HSE06 run on Cu2ZnZrSe4 (I-42m), +3% shear strain between [001] and [100] finished: calculated min. direct gap = 1.818 eV
WC run on Sc2InGaO6 (P-3m1) finished: hole effective mass (harmonic mean over directions) = 0.672 m₀
DD-r2SCANH run on tetragonal GeS2 (I-42d), using the SiS2 cell parameters finished: calculated min. direct gap = 4.178 eV
HISS run on CaCuGe (P63/mmc) (remark: doubtful: it relaxed to a cell whose proportions differ from the given one's by over 8%) finished: calculated bandgap = 0.00 eV
PBEsol run on PbMgZn2Se2Te2 (Cm) finished: volumetric mass density = 6.077 g/cm^3, average nearest-neighbour interatomic distance = 2.559 Å, lattice constant a = 15.10 Å, b lattice parameter = 4.211 Å, lattice parameter c = 6.744 Å, conventional unit-cell parameter β = 98.88 deg
r2SCAN run on MgSn (P-6m2) finished: volume per atom = 24.1 Å³ per atom
PBEsol+D3(BJ) run on Ca3SiO (Imma) (remark: doubtful: it includes the strain energy of another functional's geometry) finished: formation enthalpy = -1.72 eV atom⁻¹
MS-B86bl run on Si4C3Ge (Pmm2), -1% biaxial strain in the (001) plane finished: volume per atom = 12.2 Å³ per atom